Calculated properties

[PBEsol ΔSCF on r2SCAN+rVV10 geometries] bare (111)-oriented rhodium surface, surface Rh atom (bonded to 9 Rh, and to C of the adsorbate; 0.1 Å above the adsorbate-free surface's top heavy atom) beside the adsorbed product of the step RuCp2 → Ru(C5H5)* + C5H5*, at a coverage of 1.01/nm² (remark: its lab check passed, but had no case like this; the product may have lower forms): binding energy Eb of the rhodium 3d5/2 level with respect to the Fermi energy after calibration to one experimental line = 307.00 eV, XPS chemical shift of Rh 3d5/2 from the substrate component = -0.22 eV